[HISS] La6N4TeS in C2/m: density of states within about 0.4 eV of the Fermi level = 0.193 states/eV per atom
[HISS] YCo2Ge2 in Fmmm, #69: density of states within about 0.4 eV of the Fermi level = 0.213 states/eV per atom
[r2SCAN meta-GGA] SrAg2PbGe in C2, #5: density of states within about 0.4 eV of the Fermi level = 0.295 states/eV per atom
[HSE12s] Ir2CoNiGe8 in I4/mmm: density of states within about 0.4 eV of the Fermi level = 0.235 states/eV per atom, highest zone-centre vibration of the computed cell = 251.7 cm⁻¹
[AM05] SrHfPt2 in Cmmm: density of states within about 0.4 eV of the Fermi level = 0.543 states/eV per atom
[r²SCAN+SOC] Ti5Si in Cmmm: density of states within about 0.4 eV of the Fermi level = 1.141 states/eV per atom
[r2SCAN meta-GGA] V2Cr3 in I4/mmm, #139: density of states within about 0.4 eV of the Fermi level = 0.759 states/eV per atom
[DFT-LDA] Ag4O3 in I41/amd, #141, on the lattice of Cu4O3: density of states within about 0.4 eV of the Fermi level = 0.401 states/eV per atom
[r2SCAN meta-GGA] B2 ScCu in Pm-3m, #221: density of states within about 0.4 eV of the Fermi level = 0.694 states/eV per atom
[PBEsol+SOC] TaAgPd in Ama2: density of states within about 0.4 eV of the Fermi level = 0.528 states/eV per atom
[GGA-PBEsol] AuAgInSn3 in Pmm2, #25: density of states within about 0.4 eV of the Fermi level = 0.413 states/eV per atom, highest zone-centre vibration of the computed cell = 146.9 cm⁻¹, energy of mixing from AuAgIn4 and AuAgSn4 in the P4/mmm structure = 0.014 meV/atom
[SCAN+rVV10] InGa4AsN3Sb in Cm, #8: density of states within about 0.4 eV of the Fermi level = 0.106 states/eV per atom